compound & symmetry & system & functional & remark & largest local magnetic moment (spin contribution) [μB] \\
\hline
double perovskite strontium cobalt tungstate & I4/m & (1 0 0) surface, d$_{slab}$ = 5.5 Å & DFT (PBEsol) & not the ground state & 2.199 \\
trigonal CsHNaP & P3m1 & Mg$_{\mathrm{Na}}$ center, substituted fraction x = 1/9 & hybrid DFT (HSE06) & doubtful: the result may have an error that comes from the set-up or the analysis & 0.065 \\
tetragonal Al$_2$Co$_3$Cu & P4mm & neutral V$_{\mathrm{Cu}}$ center, 24-atom simulation cell & HISS & - & 1.957 \\
MnPO4 & Pnma & - & DFT (r2SCAN) & not the ground state & 3.432 \\